With G0W0@r2SCAN, we obtain for Li6Si2O7 in P-421m a calculated smallest vertical QP gap minus fundamental QP gap (G₀W₀ without e–h interaction) of 0.20 eV.

With G0W0@r2SCAN, we obtain for triclinic RbBr$_4$ in P1 a calculated smallest vertical QP gap minus fundamental QP gap (G₀W₀ without e–h interaction) of 0.03 eV.